compound, space group, functional, result
Ga7P4Sb3, R3, DFT-PBEsol, directionally averaged hole effective mass (harmonic mean) 0.096 m_e
HgSbAsO6, P312, DFT-r2SCAN, directionally averaged hole effective mass (harmonic mean) 0.956 m_e; excess enthalpy over a mechanical mixture of P-31m HgAs2O6 and P-31m HgSb2O6 15.47 meV atom⁻¹
In3Ga2AlN6, Cm, DFT-r2SCAN, directionally averaged hole effective mass (harmonic mean) 0.396 m_e; excess enthalpy over a mechanical mixture of P31m Ga5AlN6 and P31m In5AlN6 6.302 meV atom⁻¹
Y4Sc2AlInN8, Pm, DFT-PBEsol, directionally averaged hole effective mass (harmonic mean) 0.645 m_e